## Cd₂AsBr [R3m]
DFT-LDA results
density: 5.424 g/cc
avg. NN distance rNN: 2.596 angstrom
a-axis length: 4.392 angstrom
cell parameter along the c axis: 20.87 angstrom
first-shell ⟨d⟩ at the Cd site: 2.533 angstrom

## ordered Hf₀.₂₅Zr₀.₇₅S₂ [Amm2]
LAK results
calculated band gap: 1.39 eV

## Hf₅CN₄ [C2/m]
DFT (PBE) results
volume per atom: 11.8 A^3/atom

## LaYAl2O6 [R32], +1.6% biaxial strain in the (0001) plane
MACE-MPA-0 (machine-learned potential) results
strain energy: 7.524 meV atom⁻¹
direction-averaged in-plane stress σip (positive for tension): 6.826 GPa

## KLaBi [I4/mmm]
DFT (PBE) results
density of states within about 0.2 eV of the Fermi energy: 0.632 states/eV per atom

## W4S5Se3 [Cm], Cm order with 40% unlike pairs
GFN1-xTB (tight binding) results
ΔE relative to the Cm ordered structure (50% unlike pairs): 3.131 meV atom⁻¹

## HfSi₂O₆ [C2]
AM05 results
volume per atom: 14.8 A^3/atom

## YCo₃Ni₄O₁₂ [Im3̄]
DFT (r2SCAN) results
magnetic moment per atom: 0.10 μB/atom

## ordered Ge₀.₂₅Si₀.₇₅ [P2/m], +1% uniaxial strain along [100], other dimensions held
PET-OMAD-S (machine-learned potential) results
strain energy: 1.131 meV atom⁻¹
stress along the uniaxial loading direction (positive for tension): 1.750 GPa

## Al₂PBr [P4/mmm]
DFT (PBEsol) results
calculated band gap: 0.00 eV

## rock-salt SnTe [Fm-3m]
DFT (PBE) results
aggregate compressional wave velocity VP: 3.542 km/s
shear sound speed (polycrystalline): 2.122 km/s
Debye temperature from elastic wave velocities: 218.6 K
observed: longitudinal speed of sound = 3.23 km/s (298 K), transverse speed of sound = 1838 m/s, Debye temperature = 140 K (cubic)

## KCrAs₂S₇ [C2], +2.4% biaxial strain in the (001) plane
DFT (PBEsol) results
magnetic moment per atom: 0.27 μB/atom